At the PBE+D3(BJ) level, Mo2Nb2SSe7 (No. 156) (+1% biaxial strain in (0001), no Poisson relaxation) (remark: doubtful) shows an average DOS within approximately ±0.4 eV of the Fermi level of 0.383 states/eV per atom.
At the r2SCAN level, Ag3CuAl8 (C222) (remark: doubtful) shows an average DOS within approximately ±0.4 eV of the Fermi level of 0.279 states/eV per atom.